Calculated properties

1. amorphous InGaZnO4 (cooled at 3 K/ps), O atom (bonded to 1 In and 2 Ga; 2.60 Å from the defect) at interstitial H (charge -1; as H on metal; nearest metals In at 1.8 Å, Ga at 2.1 Å, Ga at 2.6 Å, Ga at 2.8 Å and Ga at 2.8 Å): LAK on r2SCAN geometries (remark: such values missed their lab check; a learned potential made the glass; usually not the lowest form at this charge; includes a lasting rearrangement of the glass) nuclear quadrupole coupling constant C_Q of ¹⁷O -3.73 MHz